DFT results

1. ordered In0.5Ga0.5As in Aem2, -1% axial strain in the [001] direction: r²SCAN a 8.375 Å, unit-cell edge length b 8.353 Å, length of lattice vector c 11.61 Å, crystallographic density D_x 5.469 g/cc, avg. NN distance r_NN 2.498 Å, shortest bond length from Ga to its first coordination sphere 2.453 Å
2. ordered RuGe0.75Si0.25 in R3, biaxially strained by -2.25% in the (0001) plane: r²SCAN a 6.695 Å, length of lattice vector c 8.396 Å, crystallographic density D_x 9.941 g/cc, avg. NN distance r_NN 2.422 Å, shortest bond length from Ge to its first coordination sphere 2.419 Å, maximum distance from Ge to its first-shell neighbors 2.998 Å
3. Pr3Mn7C2 in P-3m1: GGA-PBE a 5.354 Å, length of lattice vector c 14.54 Å
4. ordered NiGe0.5Si0.5 in Pmn21, biaxially strained by -1% in the (001) plane: GGA-PBEsol a 3.338 Å, unit-cell edge length b 5.198 Å, length of lattice vector c 5.697 Å, crystallographic density D_x 7.327 g/cc, avg. NN distance r_NN 2.288 Å, shortest bond length from Ge to its first coordination sphere 2.325 Å